DFT results

## clean tungsten (110) surface, reaction Mo(cht)(CO)3 → C10H7MoO3* + H* (by C-H scission; Mo(cht)(CO)3 = tricarbonyl(cycloheptatriene)molybdenum) at a full inhibitor layer of pyridine (bound by pyridine → C5H4N* + ½ H2; 4.7 per nm²), 1.48 nm² surface unit cell, gas-phase pressure of 10 Pa
transition-state theory on rev-vdW-DF2//r²SCAN+rVV10 results
remark: not checked against measurements; a product has no bond to the surface, and might desorb; the inhibitors move aside, over an unknown barrier; the reference layer relaxed to a lower form; with estimated vibrations
common logarithm of the net per-site reaction rate in s⁻¹ at 150 °C, competition from other reactions ignored: -31.6
common logarithm of the net per-site reaction rate in s⁻¹ at 250 °C, competition from other reactions ignored: -26.5
common logarithm of the net per-site reaction rate in s⁻¹ at 350 °C, competition from other reactions ignored: -23.0